Calculated properties

According to DLPNO-CCSD(T)/CBS//B3LYP-D4 plus ωB97M-V/SMD solvation, aqueous-phase Si–Si bond scission in the SiH<sub>2</sub>F-SiH<sub>3</sub> cluster model of Si through acid hydrolysis by H<sub>3</sub>O⁺ (explicit solvation by 3 further H2O, 1 mol dm⁻³ etchant, by an associative mechanism) (remark: this method missed its lab check; probably too high, as the hydronium must stay beside the bond) has a Gibbs free energy of association of the separated reactants into the reactant complex at 25 °C of 38.8 kJ mol⁻¹, a free energy ΔG of the reaction intermediate referenced to infinitely separated reactants (adduct, 25 °C) of 55.0 kJ mol⁻¹, a relative Gibbs energy of TS2 at 25 °C (Si-Si bond cleavage and 2 H transfers, separated reactants = 0) of 169.7 kJ mol⁻¹ and a relative free energy of the product complex (PC) at 25 °C, with the sum of the isolated reactants set to zero of -57.3 kJ mol⁻¹.
At the PBE0-D3(BJ)/SMD//B3LYP-D4 level, the aqueous cleavage of the Ga-N bond of Ga(OH)F(H<sub>2</sub>O)-NHGa(OH)<sub>2</sub>(H<sub>2</sub>O) (a cluster model of GaN) by H<sub>2</sub>O<sub>2</sub> (keeping its O-O bond) (3 added explicit waters, c(etchant) = 1 mol/L, via initial addition of the new group to the metal) (remark: this method missed its lab check; includes the metal's uptake of water; the metal may hold too few waters; forms with a further bridge, which can be much lower, were left out) shows a Gibbs free energy of association of the separated reactants into the reactant complex at 25 °C of -4.6 kJ mol⁻¹, a relative Gibbs energy of TS1 (Ga-O bond forming and H transfer, 25 °C, separated reactants taken as zero) of 36.8 kJ mol⁻¹, a G<sub>rel</sub> of the intermediate after coordination of a new non-water ligand to the metal and before bond cleavage (25 °C, reference: separated reactants) of -3.9 kJ mol⁻¹, a G<sub>rel</sub>(TS2) at 25 °C (Ga–N bond rupture, isolated reactants = 0) of 70.4 kJ mol⁻¹ and a relative free energy of the product complex (PC) at 25 °C, with the sum of the isolated reactants set to zero of -12.9 kJ mol⁻¹.
According to ωB97M-V/SMD//B3LYP-D4, Si–O bond cleavage in Si(OSiH<sub>3</sub>)<sub>2</sub>(OH)-OH (a cluster model of SiO<sub>2</sub>) by H<sub>2</sub>F<sub>3</sub>⁻ in aqueous solution (explicit solvation by 3 further H2O, 1 mol dm⁻³ etchant, by an associative mechanism) (remark: this method missed its lab check) has a Gibbs free energy of association of the separated reactants into the reactant complex at 25 °C of 12.6 kJ mol⁻¹, a relative Gibbs energy of TS1 (Si-F bond forming and H transfer, 25 °C, separated reactants taken as zero) of 46.3 kJ mol⁻¹, a free energy ΔG of the reaction intermediate referenced to infinitely separated reactants (adduct, 25 °C) of 21.1 kJ mol⁻¹, a G<sub>rel</sub>(TS2) at 25 °C (Si–O bond rupture, isolated reactants = 0) of 24.3 kJ mol⁻¹ and a relative free energy of the product complex (PC) at 25 °C, with the sum of the isolated reactants set to zero of 6.2 kJ mol⁻¹.
According to r2SCAN-D4/SMD//B3LYP-D4, the aqueous cleavage of the Ge-O bond of Ge(GeH3)3-OH (a cluster model of germanium) by OH⁻ (explicit solvation by 3 further H2O, 1 mol dm⁻³ etchant, by an associative mechanism) (remark: this method missed its lab check) has a Gibbs free energy of association of the separated reactants into the reactant complex at 25 °C of 5.3 kJ mol⁻¹, a free energy ΔG of the reaction intermediate referenced to infinitely separated reactants (adduct, 25 °C) of 33.9 kJ mol⁻¹, a ΔG<sub>TS2</sub> (Ge-O breaking + H transfer, T = 25 °C, relative to the free reactants) of 29.8 kJ mol⁻¹ and a relative free energy of the product complex (PC) at 25 °C, with the sum of the isolated reactants set to zero of 3.6 kJ mol⁻¹.
At the LC-ωPBE-D3(BJ)/SMD//B3LYP-D4 level, HF<sub>2</sub>⁻-induced Si–Si cleavage of Si(OH)<sub>3</sub>-SiH<sub>2</sub>SiH<sub>3</sub> in water (cluster model for Si) (explicit solvation by 3 further H2O, 1 mol dm⁻³ etchant, by an associative mechanism) (remark: this method missed its lab check) shows a Gibbs free energy of association of the separated reactants into the reactant complex at 25 °C of 13.3 kJ mol⁻¹, a first transition-state free energy referenced to the reactants at infinite separation (silicon–fluorine bond formation, 25 °C) of 57.7 kJ mol⁻¹, a free energy ΔG of the reaction intermediate referenced to infinitely separated reactants (adduct, 25 °C) of 31.3 kJ mol⁻¹, a Gibbs energy ΔG of the second TS (silicon–silicon bond cleavage and hydrogen transfer) relative to the separate reactants at 25 °C of 68.8 kJ mol⁻¹ and a relative free energy of the product complex (PC) at 25 °C, with the sum of the isolated reactants set to zero of -92.6 kJ mol⁻¹.
At the PBE0-D3(BJ)/SMD//B3LYP-D4 level, aqueous hydrolysis of the B-N bond in the boron nitride cluster model B(OH)<sub>2</sub>-NHBH<sub>2</sub> (associative reaction in pure water with 3 more waters included explicitly) (remark: this method missed its lab check) shows a Gibbs free energy of association of the separated reactants into the reactant complex at 25 °C of 12.3 kJ mol⁻¹, a Gibbs free energy of TS2 (3 H transfers) relative to the separated reactants at 25 °C of 93.9 kJ mol⁻¹ and a free energy of intermediate 2 (an adduct) with respect to the isolated reactants at 25 °C of 66.7 kJ mol⁻¹.
According to PBE0-D3(BJ)/SMD//B3LYP-D4, the aqueous reaction of water with the SiGe model cluster Si(OH)<sub>2</sub>F-GeH<sub>3</sub> that breaks the Si–Ge bond (associative reaction in pure water with 3 more waters included explicitly) (remark: this method missed its lab check) has a Gibbs free energy of association of the separated reactants into the reactant complex at 25 °C of 4.1 kJ mol⁻¹, a free energy of TS1 with respect to the isolated reactants at 25 °C (Si–O formation with 2 H transfers) of 57.9 kJ mol⁻¹, a relative Gibbs energy of intermediate 1 (adduct, 25 °C, separated reactants = 0) of 47.1 kJ mol⁻¹, a G<sub>rel</sub>(TS2) at 25 °C (Si–Ge bond rupture, isolated reactants = 0) of 68.4 kJ mol⁻¹, a Gibbs energy of the 2nd intermediate with respect to the infinitely separated reactants at 25 °C (bond ruptured, new group attached to the centre) of 39.9 kJ mol⁻¹ and a Gibbs free energy change at 25 °C from the isolated reactants to the third transition state (transfer of hydrogen) of 42.8 kJ mol⁻¹.
According to PBE0-D3(BJ)/SMD//B3LYP-D4, the aqueous cleavage of the Si-O bond of Si(OSiH3)2(O⁻)-OSiH3 (a cluster model of SiO2 in an alkali) by OH⁻ (explicit solvation by 3 further H2O, 1 mol dm⁻³ etchant, by an associative mechanism) (remark: this method missed its lab check; continuum solvation is poor at so high a charge) has a Gibbs free energy of association of the separated reactants into the reactant complex at 25 °C of 25.5 kJ mol⁻¹, a relative Gibbs energy of TS1 (Si-O bond forming and H transfer, 25 °C, separated reactants taken as zero) of 81.1 kJ mol⁻¹, a free energy ΔG of the reaction intermediate referenced to infinitely separated reactants (adduct, 25 °C) of 39.5 kJ mol⁻¹, a G<sub>rel</sub>(TS2) at 25 °C (Si–O bond rupture, isolated reactants = 0) of 51.0 kJ mol⁻¹ and a relative free energy of the product complex (PC) at 25 °C, with the sum of the isolated reactants set to zero of -10.5 kJ mol⁻¹.
At the ωB97M-V/SMD//B3LYP-D4 level, the breaking of the Hf-O bond in a cluster model of HfO<sub>2</sub>, Hf(OH)<sub>2</sub>F-OHf(OH)<sub>3</sub>, by aqueous H<sub>2</sub>O<sub>2</sub> along a pathway that preserves the latter's O-O bond (3 added explicit waters, c(etchant) = 1 mol/L, via initial addition of the new group to the metal) (remark: this method missed its lab check; includes the metal's uptake of water; the metal may hold too few waters; forms with a further bridge, which can be much lower, were left out) shows a Gibbs free energy of association of the separated reactants into the reactant complex at 25 °C of -94.8 kJ mol⁻¹, a first transition-state free energy referenced to the reactants at infinite separation (hafnium–oxygen bond formation, 25 °C) of -80.5 kJ mol⁻¹, a ΔG of the first intermediate (bond unbroken, new non-aqua ligand on the metal) vs. separated reactants at 25 °C of -116.7 kJ mol⁻¹, a ΔG(separated reactants → TS2) at 25 °C (H transfer) of -115.5 kJ mol⁻¹, a Gibbs free energy of the second intermediate (bond intact, new non-water ligand on the metal) relative to the separated reactants at 25 °C of -135.1 kJ mol⁻¹ and a Gibbs free energy change at 25 °C from the isolated reactants to the third transition state (transfer of hydrogen) of -114.5 kJ mol⁻¹.
At the ωB97M-V/C-PCM//B3LYP-D4 level, the silicon nitride wet-etch step in which water, aided by H<sub>3</sub>PO<sub>4</sub>, cleaves the Si–N bond of Si(NH<sub>2</sub>)<sub>2</sub>-NH in the ring cluster model Si(NH<sub>2</sub>)<sub>2</sub>NH(SiH<sub>2</sub>NH)<sub>3</sub> in aqueous solution (explicit solvation by 3 further H2O, 1 mol dm⁻³ etchant, by an associative mechanism) (remark: this method missed its lab check) shows a Gibbs free energy of association of the separated reactants into the reactant complex at 25 °C of 4.9 kJ mol⁻¹, a first transition-state free energy referenced to the reactants at infinite separation (silicon–oxygen bond formation, 25 °C) of 41.2 kJ mol⁻¹, a relative Gibbs energy of intermediate 1 (adduct, 25 °C, separated reactants = 0) of -21.0 kJ mol⁻¹, a Gibbs free energy of TS2 (2 H transfers) relative to the separated reactants at 25 °C of -5.0 kJ mol⁻¹, a free energy of intermediate 2 (an adduct) with respect to the isolated reactants at 25 °C of -38.0 kJ mol⁻¹ and a Gibbs free energy of TS3 (Si-O bond formation) relative to the separated reactants at 25 °C of 5.6 kJ mol⁻¹.
According to ωB97M-V/SMD//B3LYP-D4, the aqueous cleavage of the Si-Cl bond of Si(SiH3)3-Cl (a cluster model of silicon after a halogen's etch) by HF2⁻ (3 further explicit waters, etchant at 1 mol/L, associative path) (remark: this method missed its lab check) has a Gibbs free energy of association of the separated reactants into the reactant complex at 25 °C of 17.6 kJ mol⁻¹, a first transition-state free energy referenced to the reactants at infinite separation (silicon–fluorine bond formation, 25 °C) of 18.1 kJ mol⁻¹, a free energy ΔG of the reaction intermediate referenced to infinitely separated reactants (adduct, 25 °C) of -13.0 kJ mol⁻¹ and a relative free energy of the product complex (PC) at 25 °C, with the sum of the isolated reactants set to zero of -27.4 kJ mol⁻¹.
At the ωB97M-V/SMD//B3LYP-D4 level, the breaking of the Ge-O bond in a cluster model of GeO<sub>2</sub>, Ge(OH)<sub>3</sub>-OGe(OH)<sub>3</sub>, on reaction with HF in the aqueous phase (no additional explicit waters, 1 M etchant, associative pathway) (remark: this method missed its lab check) shows a Gibbs free energy of association of the separated reactants into the reactant complex at 25 °C of -0.5 kJ mol⁻¹, a relative Gibbs energy of TS1 (Ge-F bond forming and H transfer, 25 °C, separated reactants taken as zero) of 48.3 kJ mol⁻¹, a free energy ΔG of the reaction intermediate referenced to infinitely separated reactants (adduct, 25 °C) of -10.6 kJ mol⁻¹, a ΔG<sub>TS2</sub> (Ge-O breaking + H transfer, T = 25 °C, relative to the free reactants) of 63.2 kJ mol⁻¹ and a relative free energy of the product complex (PC) at 25 °C, with the sum of the isolated reactants set to zero of -3.8 kJ mol⁻¹.
According to LC-ωPBE-D3(BJ)/SMD//B3LYP-D4, the aqueous oxidation of the Si-C bond in Si(OH)F<sub>2</sub>-CH<sub>2</sub>SiH<sub>3</sub>, a cluster model of SiC or SiCO, by peracetic acid (microsolvated by 3 additional H2O, c(etchant) = 1 mol/L, oxidation in multiple steps) (remark: this method missed its lab check) has a Gibbs free energy of association of the separated reactants into the reactant complex at 25 °C of 20.7 kJ mol⁻¹, a relative Gibbs energy of intermediate 1 (adduct, 25 °C, separated reactants = 0) of 55.9 kJ mol⁻¹, a relative Gibbs energy of TS2 (Si-O formation and H transfer, 25 °C, separated reactants = 0) of 79.4 kJ mol⁻¹, a free energy of intermediate 2 (an adduct) with respect to the isolated reactants at 25 °C of 43.6 kJ mol⁻¹, a Gibbs energy of the third transition state relative to the separated reactants (C-O forms, Si-C breaks and O-O breaks, 25 °C) of 147.0 kJ/mol and a relative free energy of the product complex (PC) at 25 °C, with the sum of the isolated reactants set to zero of -294.3 kJ mol⁻¹.
At the PBE0-D3(BJ)/SMD//B3LYP-D4 level, the Sn–O bond-breaking reaction of HF with the Sn(CH<sub>3</sub>)<sub>2</sub>(OH)-OSn(OH)<sub>2</sub>CH<sub>3</sub> cluster (Sn-oxo photoresist model) in water (3 added explicit waters, c(etchant) = 1 mol/L, via initial addition of the new group to the metal) (remark: this method missed its lab check; includes the metal's uptake of water; the metal may hold too few waters; forms with a further bridge, which can be much lower, were left out) shows a Gibbs free energy of association of the separated reactants into the reactant complex at 25 °C of -10.9 kJ mol⁻¹, a free energy of TS1 with respect to the isolated reactants at 25 °C (Sn–F formation with 3 H transfers) of 5.4 kJ mol⁻¹, a ΔG of the first intermediate (bond unbroken, new non-aqua ligand on the metal) vs. separated reactants at 25 °C of -24.0 kJ mol⁻¹, a Gibbs free energy of TS2 (2 H transfers) relative to the separated reactants at 25 °C of -5.1 kJ mol⁻¹, a Gibbs free energy of the second intermediate (bond intact, new non-water ligand on the metal) relative to the separated reactants at 25 °C of -27.1 kJ mol⁻¹ and a relative free energy of the product complex (PC) at 25 °C, with the sum of the isolated reactants set to zero of -15.1 kJ mol⁻¹.
At the PBE0-D3(BJ)/SMD//B3LYP-D4 level, Hf–O bond cleavage in Hf(OH)<sub>3</sub>-OHf(OH)<sub>3</sub> (a cluster model of HfO<sub>2</sub>) by HF<sub>2</sub>⁻ in aqueous solution (6 added explicit waters, c(etchant) = 1 mol/L, via initial addition of the new group to the metal) (remark: this method missed its lab check; includes the metal's uptake of water; the metal may hold too few waters; forms with a further bridge, which can be much lower, were left out) shows a Gibbs free energy of association of the separated reactants into the reactant complex at 25 °C of -104.3 kJ mol⁻¹, a first transition-state free energy referenced to the reactants at infinite separation (hafnium–fluorine bond formation, 25 °C) of -66.4 kJ mol⁻¹, a ΔG of the first intermediate (bond unbroken, new non-aqua ligand on the metal) vs. separated reactants at 25 °C of -124.1 kJ mol⁻¹, a relative free energy of TS2 at 25 °C (Hf-F bond formation, separated reactants taken as zero) of -96.9 kJ mol⁻¹, a Gibbs free energy of the second intermediate (bond intact, new non-water ligand on the metal) relative to the separated reactants at 25 °C of -158.3 kJ mol⁻¹ and a G(TS3, Hf-O breaking) − ΣG(isolated reactants) at 25 °C of -99.7 kJ mol⁻¹.
At the ωB97M-V/SMD//B3LYP-D4 level, the aqueous oxidation of the Si-Si bond of Si(OH)3-Si(OH)3 (a cluster model of silicon) by peracetic acid (microsolvated by 3 additional H2O, c(etchant) = 1 mol/L, oxidation in multiple steps) (remark: this method missed its lab check) shows a Gibbs free energy of association of the separated reactants into the reactant complex at 25 °C of 8.4 kJ mol⁻¹, a first transition-state free energy referenced to the reactants at infinite separation (silicon–oxygen bond formation, 25 °C) of 87.4 kJ mol⁻¹, a free energy ΔG of the reaction intermediate referenced to infinitely separated reactants (adduct, 25 °C) of 64.3 kJ mol⁻¹, a second transition-state free energy at 25 °C for silicon–oxygen bond formation with hydrogen transfer and cleavage of the Si–Si and O–O bonds, referenced to infinitely separated reactants of 77.1 kJ mol⁻¹ and a relative free energy of the product complex (PC) at 25 °C, with the sum of the isolated reactants set to zero of -593.6 kJ mol⁻¹.
At the PBE0-D3(BJ)/SMD//B3LYP-D4 level, the aqueous oxidation of the Si-Sb bond of Si(OH)3-SbH2 (a cluster model of antimony-doped silicon) by H2O2 (microsolvated by 3 additional H2O, c(etchant) = 1 mol/L, oxidation in multiple steps) (remark: this method missed its lab check) shows a Gibbs free energy of association of the separated reactants into the reactant complex at 25 °C of 11.3 kJ mol⁻¹, a free energy ΔG of the reaction intermediate referenced to infinitely separated reactants (adduct, 25 °C) of 68.0 kJ mol⁻¹, a G<sub>rel</sub> of TS2 (Sb–O formation, Si–Sb and O–O scission, H-transfer, 25 °C, zero at isolated reactants) of 82.9 kJ mol⁻¹ and a relative free energy of the product complex (PC) at 25 °C, with the sum of the isolated reactants set to zero of -407.3 kJ mol⁻¹.
At the PBE0-D3(BJ)/SMD//B3LYP-D4 level, Si–N bond cleavage by aqueous HF<sub>2</sub>⁻ in the silicon nitride cluster model SiF<sub>3</sub>-N(SiH<sub>3</sub>)<sub>2</sub> (explicit solvation by 6 further H2O, 1 mol dm⁻³ etchant, by an associative mechanism) (remark: this method missed its lab check) shows a Gibbs free energy of association of the separated reactants into the reactant complex at 25 °C of 35.6 kJ mol⁻¹, a relative Gibbs energy of intermediate 1 (adduct, 25 °C, separated reactants = 0) of -20.5 kJ mol⁻¹, a relative Gibbs energy of TS2 (Si-F formation and H transfer, 25 °C, separated reactants = 0) of 18.4 kJ mol⁻¹, a free energy of intermediate 2 (an adduct) with respect to the isolated reactants at 25 °C of -13.6 kJ mol⁻¹, a TS3 Gibbs energy vs. free reactants (2 H transfers, 25 °C) of -2.0 kJ mol⁻¹ and a relative free energy ΔG of the adduct INT3 at 25 °C with the separated reactants as reference of -50.3 kJ mol⁻¹.
According to PBE0-D3(BJ)/SMD//B3LYP-D4, In–O bond cleavage in InCl<sub>2</sub>(H<sub>2</sub>O)-OIn(OH)<sub>2</sub>(H<sub>2</sub>O) (a cluster model of In<sub>2</sub>O<sub>3</sub>) by HF<sub>2</sub>⁻ in aqueous solution (3 added explicit waters, c(etchant) = 1 mol/L, via initial addition of the new group to the metal) (remark: this method missed its lab check; includes the metal's uptake of water; the metal may hold too few waters; forms with a further bridge, which can be much lower, were left out) has a Gibbs free energy of association of the separated reactants into the reactant complex at 25 °C of -38.0 kJ mol⁻¹, a first transition-state free energy referenced to the reactants at infinite separation (indium–fluorine bond formation, 25 °C) of -22.7 kJ mol⁻¹, a ΔG of the first intermediate (bond unbroken, new non-aqua ligand on the metal) vs. separated reactants at 25 °C of -54.8 kJ mol⁻¹, a relative free energy of TS2 at 25 °C (In-F bond formation, separated reactants taken as zero) of -24.2 kJ mol⁻¹, a Gibbs free energy of the second intermediate (bond intact, new non-water ligand on the metal) relative to the separated reactants at 25 °C of -62.6 kJ mol⁻¹ and a TS3 Gibbs energy vs. free reactants (2 H transfers, 25 °C) of -22.6 kJ mol⁻¹.
At the PBE0-D3(BJ)/SMD//B3LYP-D4 level, Si–N bond cleavage by aqueous OH⁻ in the silicon nitride cluster model Si(NH<sub>2</sub>)<sub>3</sub>-NH<sub>2</sub> (explicit solvation by 6 further H2O, 1 mol dm⁻³ etchant, by an associative mechanism) (remark: this method missed its lab check) shows a Gibbs free energy of association of the separated reactants into the reactant complex at 25 °C of 9.8 kJ mol⁻¹, a first transition-state free energy referenced to the reactants at infinite separation (silicon–oxygen bond formation, 25 °C) of 50.7 kJ mol⁻¹, a relative Gibbs energy of intermediate 1 (adduct, 25 °C, separated reactants = 0) of 23.0 kJ mol⁻¹, a free energy of intermediate 2 (an adduct) with respect to the isolated reactants at 25 °C of 1.0 kJ mol⁻¹, a relative free energy ΔG of the adduct INT3 at 25 °C with the separated reactants as reference of 5.4 kJ mol⁻¹ and a relative free energy of the product complex (PC) at 25 °C, with the sum of the isolated reactants set to zero of -53.3 kJ mol⁻¹.
According to r2SCAN-D4/SMD//B3LYP-D4, the SiF<sub>3</sub>-NHSiH<sub>3</sub> + H<sub>3</sub>O⁺ acid hydrolysis reaction in water (Si–N cleavage, silicon nitride cluster model) (explicit solvation by 6 further H2O, 1 mol dm⁻³ etchant, by an associative mechanism) (remark: this method missed its lab check) has a Gibbs free energy of association of the separated reactants into the reactant complex at 25 °C of 28.8 kJ mol⁻¹, a first transition-state free energy referenced to the reactants at infinite separation (silicon–oxygen bond formation, 25 °C) of 33.0 kJ mol⁻¹, a relative Gibbs energy of intermediate 1 (adduct, 25 °C, separated reactants = 0) of 13.3 kJ mol⁻¹, a ΔG(separated reactants → TS2) at 25 °C (H transfer) of 14.0 kJ mol⁻¹, a free energy of intermediate 2 (an adduct) with respect to the isolated reactants at 25 °C of 12.3 kJ mol⁻¹ and a Gibbs free energy change at 25 °C from the isolated reactants to the third transition state (transfer of hydrogen) of 8.3 kJ mol⁻¹.
According to ωB97M-V/SMD//B3LYP-D4, the wet-etch step in which HF and H<sub>3</sub>O⁺ in water jointly break the Ti-O bond of the TiO<sub>2</sub> cluster model Ti(OH)<sub>2</sub>F-OTi(OH)<sub>3</sub> (via initial addition of the incoming ligand to the metal, 1 M etchant as a preformed complex, 3 added explicit waters) (remark: this method missed its lab check; includes the metal's uptake of water; the metal may hold too few waters; forms with a further bridge, which can be much lower, were left out) has a Gibbs free energy of association of the separated reactants into the reactant complex at 25 °C of -53.1 kJ mol⁻¹, a relative Gibbs energy of TS1 (Ti-F bond forming and H transfer, 25 °C, separated reactants taken as zero) of -24.7 kJ mol⁻¹, a G<sub>rel</sub> of the intermediate after coordination of a new non-water ligand to the metal and before bond cleavage (25 °C, reference: separated reactants) of -94.6 kJ mol⁻¹, a G<sub>rel</sub>(TS2) at 25 °C (Ti–O bond rupture, isolated reactants = 0) of -40.4 kJ mol⁻¹ and a relative free energy of the product complex (PC) at 25 °C, with the sum of the isolated reactants set to zero of -60.1 kJ mol⁻¹.
At the ωB97M-V/SMD//B3LYP-D4 level, the aqueous cleavage of the Si-H bond of SiH2(NH2)-H (a cluster model of hydrogen-rich nitride or polysilazane) by water (associative reaction in pure water with 3 more waters included explicitly) (remark: this method missed its lab check) shows a Gibbs free energy of association of the separated reactants into the reactant complex at 25 °C of 15.6 kJ mol⁻¹, a free energy of TS1 with respect to the isolated reactants at 25 °C (Si–O formation with 4 H transfers) of 69.5 kJ mol⁻¹, a free energy ΔG of the reaction intermediate referenced to infinitely separated reactants (adduct, 25 °C) of -12.1 kJ mol⁻¹, a ΔG‡ of TS2 measured from the separated reactants at 25 °C (Si–H scission and 2 H transfers) of 90.6 kJ mol⁻¹ and a relative free energy of the product complex (PC) at 25 °C, with the sum of the isolated reactants set to zero of -92.3 kJ mol⁻¹.
At the ωB97M-V/C-PCM//B3LYP-D4 level, the aqueous cleavage of the Si-P bond of Si(OH)3-PH2 (a cluster model of phosphorus-doped silicon) by HF (3 further explicit waters, etchant at 1 mol/L, associative path) (remark: this method missed its lab check) shows a Gibbs free energy of association of the separated reactants into the reactant complex at 25 °C of 20.8 kJ mol⁻¹, a free energy of TS1 with respect to the isolated reactants at 25 °C (Si–F formation with 2 H transfers) of 70.7 kJ mol⁻¹, a free energy ΔG of the reaction intermediate referenced to infinitely separated reactants (adduct, 25 °C) of 40.5 kJ mol⁻¹, a ΔG<sub>TS2</sub> (Si-P breaking + H transfer, T = 25 °C, relative to the free reactants) of 56.1 kJ mol⁻¹ and a relative free energy of the product complex (PC) at 25 °C, with the sum of the isolated reactants set to zero of -90.0 kJ mol⁻¹.
At the ωB97M-V/C-PCM//B3LYP-D4 level, Sn–O bond cleavage in Sn(OH)-OSnOH (a cluster model of SnO) by OH⁻ in aqueous solution (1 M etchant, +3 explicit H2O, hydrolytic cleavage) (remark: this method missed its lab check; includes the metal's uptake of water; the metal may hold too few waters; forms with a further bridge, which can be much lower, were left out) shows a Gibbs free energy of association of the separated reactants into the reactant complex at 25 °C of -127.3 kJ mol⁻¹ and a relative free energy of the product complex (PC) at 25 °C, with the sum of the isolated reactants set to zero of -107.4 kJ mol⁻¹.
According to PBE0-D3(BJ)/SMD//B3LYP-D4, the wet-etch step in which OH⁻ breaks the Ge-O bond of GeH<sub>3</sub>-OH in water (explicit solvation by 3 further H2O, 1 mol dm⁻³ etchant, by an associative mechanism) (remark: this method missed its lab check) has a Gibbs free energy of association of the separated reactants into the reactant complex at 25 °C of 10.3 kJ mol⁻¹, a relative Gibbs energy of TS1 (Ge-O bond forming and H transfer, 25 °C, separated reactants taken as zero) of 38.4 kJ mol⁻¹, a free energy ΔG of the reaction intermediate referenced to infinitely separated reactants (adduct, 25 °C) of 33.4 kJ mol⁻¹, a ΔG<sub>TS2</sub> (Ge-O breaking + H transfer, T = 25 °C, relative to the free reactants) of 38.5 kJ mol⁻¹ and a relative free energy of the product complex (PC) at 25 °C, with the sum of the isolated reactants set to zero of 8.9 kJ mol⁻¹.
According to ωB97M-V/SMD//B3LYP-D4, the attack of H<sub>3</sub>PO<sub>4</sub>(aq) that breaks the Si–N bond of Si(NH<sub>2</sub>)<sub>3</sub>-NH<sub>2</sub> (a cluster representing silicon nitride) (explicit solvation by 4 further H2O, 1 mol dm⁻³ etchant, by an associative mechanism) (remark: this method missed its lab check) has a Gibbs free energy of association of the separated reactants into the reactant complex at 25 °C of -10.8 kJ mol⁻¹, a first transition-state free energy referenced to the reactants at infinite separation (silicon–oxygen bond formation, 25 °C) of 7.9 kJ mol⁻¹, a relative Gibbs energy of intermediate 1 (adduct, 25 °C, separated reactants = 0) of -21.2 kJ mol⁻¹, a Gibbs free energy of TS2 (3 H transfers) relative to the separated reactants at 25 °C of -17.0 kJ mol⁻¹, a free energy of intermediate 2 (an adduct) with respect to the isolated reactants at 25 °C of -80.1 kJ mol⁻¹ and a relative free energy ΔG of the adduct INT3 at 25 °C with the separated reactants as reference of -66.1 kJ mol⁻¹.
At the ωB97M-V/C-PCM//B3LYP-D4 level, the aqueous-phase reaction SiH<sub>3</sub>-SiH<sub>3</sub> + HF<sub>2</sub>⁻ (Si–Si cleavage, Si cluster model) (no additional explicit waters, 1 M etchant, associative pathway) (remark: this method missed its lab check; with so few waters the separated reactants lie too high, so the etchant seems too reactive) shows a Gibbs free energy of association of the separated reactants into the reactant complex at 25 °C of 25.1 kJ mol⁻¹, a first transition-state free energy referenced to the reactants at infinite separation (silicon–fluorine bond formation, 25 °C) of 68.7 kJ mol⁻¹, a free energy ΔG of the reaction intermediate referenced to infinitely separated reactants (adduct, 25 °C) of 51.2 kJ mol⁻¹, a Gibbs energy ΔG of the second TS (silicon–silicon bond cleavage and hydrogen transfer) relative to the separate reactants at 25 °C of 71.0 kJ mol⁻¹ and a relative free energy of the product complex (PC) at 25 °C, with the sum of the isolated reactants set to zero of -93.4 kJ mol⁻¹.
According to PBE0-D3(BJ)/SMD//B3LYP-D4, the aqueous cleavage of the Si-N bond of Si(NH2)(OH)2-N(SiH3)2 (a cluster model of silicon nitride) by H3PO4 with H3O⁺ (3 further explicit waters, etchant at 1 mol/L, its parts already together, associative path) (remark: this method missed its lab check) has a Gibbs free energy of association of the separated reactants into the reactant complex at 25 °C of -20.4 kJ mol⁻¹, a first transition-state free energy referenced to the reactants at infinite separation (silicon–oxygen bond formation, 25 °C) of -1.2 kJ mol⁻¹, a relative Gibbs energy of intermediate 1 (adduct, 25 °C, separated reactants = 0) of -25.6 kJ mol⁻¹, a Gibbs free energy of TS2 (2 H transfers) relative to the separated reactants at 25 °C of 10.9 kJ mol⁻¹, a free energy of intermediate 2 (an adduct) with respect to the isolated reactants at 25 °C of -22.3 kJ mol⁻¹ and a G(TS3, Si-N breaking) − ΣG(isolated reactants) at 25 °C of -12.0 kJ mol⁻¹.
According to ωB97M-V/C-PCM//B3LYP-D4, the aqueous cleavage of the B-O bond of BF2-OSi(OH)3 (a cluster model of borosilicate glass) by HF2⁻ with NH4⁺ (3 further explicit waters, etchant at 1 mol/L, its parts already together, associative path) (remark: this method missed its lab check) has a Gibbs free energy of association of the separated reactants into the reactant complex at 25 °C of 6.3 kJ mol⁻¹, a relative Gibbs energy of intermediate 1 (adduct, 25 °C, separated reactants = 0) of -58.6 kJ mol⁻¹, a ΔG(separated reactants → TS2) at 25 °C (H transfer) of 7.8 kJ mol⁻¹, a free energy of intermediate 2 (an adduct) with respect to the isolated reactants at 25 °C of -18.1 kJ mol⁻¹ and a relative free energy of the product complex (PC) at 25 °C, with the sum of the isolated reactants set to zero of -75.2 kJ mol⁻¹.
At the PBE0-D3(BJ)/SMD//B3LYP-D4 level, the aqueous cleavage of the Si-Si bond of SiF3-SiH2CH3 (a cluster model of carbon-doped silicon) by water (3 further explicit waters, in pure water, associative path) (remark: this method missed its lab check) shows a Gibbs free energy of association of the separated reactants into the reactant complex at 25 °C of 23.8 kJ mol⁻¹, a first transition-state free energy referenced to the reactants at infinite separation (silicon–oxygen bond formation, 25 °C) of 26.8 kJ mol⁻¹, a relative Gibbs energy of intermediate 1 (adduct, 25 °C, separated reactants = 0) of 19.7 kJ mol⁻¹, a relative free energy of TS2 at 25 °C (Si-O bond formation, separated reactants taken as zero) of 52.8 kJ mol⁻¹, a free energy of intermediate 2 (an adduct) with respect to the isolated reactants at 25 °C of 47.4 kJ mol⁻¹ and a Gibbs energy of the third transition state relative to the separated reactants (Si-Si breaks and H transfer, 25 °C) of 127.7 kJ/mol.
At the LC-ωPBE-D3(BJ)/SMD//B3LYP-D4 level, the aqueous cleavage of the Sn-O bond of Sn(CH3)2(OH)-OSn(OH)2CH3 (a cluster model of a tin-oxo resist) by water (hydrolyzed in pure water, 3 more waters included explicitly) (remark: this method missed its lab check; includes the metal's uptake of water; the metal may hold too few waters; forms with a further bridge, which can be much lower, were left out) shows a Gibbs free energy of association of the separated reactants into the reactant complex at 25 °C of 0.1 kJ mol⁻¹ and a relative free energy of the product complex (PC) at 25 °C, with the sum of the isolated reactants set to zero of 6.1 kJ mol⁻¹.